r2SCAN meta-GGA predicts that the (010) surface plane of Cd$_3$MgS$_3$Se [Cm] (6.2 Å film) has a valence band maximum below the vacuum level of 6.16 eV.

PET-OMat-S (machine-learned potential) gives Al$_2$Hg$_4$Cu$_2$TeSe$_7$ [Pm] a transverse elastic wave velocity in the polycrystal of 1.693 km s⁻¹ and an elastic-constant Debye temperature T$_D$ of 188.7 K.

r2SCAN meta-GGA predicts that a neutral gallium vacancy in GaAg$_2$BaGe [P4/nmm] (30-atom cell, from the pure elements) has a defect formation energy of 0.81 eV.

SOGGA gives the (001) surface plane of Cu$_2$Au$_4$Ba$_3$ [C2/m] (8.7 Å film) (remark: doubtful) a D(E) averaged from about 0.2 eV below to about 0.2 eV above E$_F$ of 0.349 states/eV per atom.

DFT (PBEsol) predicts that a neutral tin vacancy in Sn$_2$PbS$_2$Se [P2$_1$] (24-atom cell) has an average nearest-neighbor outward relaxation at the defect site of 0.233 Å and a largest host-atom relaxation distance of 0.547 Å.

r2SCAN meta-GGA predicts that Mo2Al [P-3m1] has a D(E) averaged from about 0.4 eV below to about 0.4 eV above E$_F$ of 0.470 states/eV per atom.

DFT (PBEsol) gives Sn$_3$Sb$_2$Se$_6$ [P$\bar{3}$1m] a V/N of 27.9 Å^3/atom.

HSE06 hybrid DFT gives the (110) surface plane of CrCs$_4$Te$_4$ [I$\bar{4}$2m] (15.9 Å film) (remark: doubtful: the step to a band edge, which was taken from another method's bands, may not hold here) an electron affinity (EA) of 2.90 eV.